DFT results

When tetragonal TiNbRu2 in P4/mmm (+1% isotropic strain within the (001) plane) is calculated with revTPSS, the density of states within about 0.2 eV of the Fermi level is 0.843 states/eV per atom and the mean Fermi velocity is 3.579 10⁵ m/s.
When rhombohedral ordered Hg0.5Zn0.5Se0.5Te0.5 in R3m (uniaxial [11-20] strain of +2%) is calculated with r²SCAN, the volume is 29 Å³ per atom.
When Mg3CdO4 in Pm-3m is calculated with r²SCAN, the volume is 11 Å³ per atom.
We ran PET-OMat-S (machine-learned potential) on tetragonal Ni8In2Se in P4/mmm and found that its lowest optical phonon at the zone centre (negative if imaginary) is 80.79 cm⁻¹.
When orthorhombic PbGeO3 (lead metagermanate) in Cmcm is calculated with PBE+D3(BJ) (remark: without LO-TO splitting), the highest zone-center phonon is 624 cm⁻¹.
We ran GGA-PBEsol on rhombohedral antimony in R-3m (+1% isotropic strain within the (0001) plane) and found that its strain normal to the (0001) plane is -1.065 %.
We ran LAK on orthorhombic ordered Hf0.25Zr0.25Ti0.5N in Pmm2 and found that its density of states within about 0.2 eV of the Fermi level is 0.268 states/eV per atom.
We ran GGA-PBE on rhombohedral Ti3Hf2C2N3 in R3m (-2.4% isotropic strain within the (0001) plane) and found that its strain normal to the (0001) plane is 1.416 %.
When monoclinic ordered MgS0.25Se0.75 in Cc is calculated with GGA-PBE (remark: doubtful: it includes the strain energy of another functional's geometry), the formation energy is -1.3 eV per atom.
When rhombohedral Mg2Cd2Zn3O7 in R3m (+2.4% isotropic strain within the (0001) plane) is calculated with GGA-PBEsol, the calculated smallest direct gap is 0.175 eV.
When monoclinic Co3NiSiGe in Pm (+4.5% isotropic strain within the (010) plane) is calculated with GGA-PBE, the magnetic moment is 0.3 μB per atom.
We ran GW (G0W0 from PBE) on trigonal Al2Se3 (aluminum selenide) in P-3m1 and found that its calculated smallest direct gap is 1.909 eV. In the lab, Al2Se3 (wurtzite, P63mc) shows a band gap of 3.1 eV (298 K).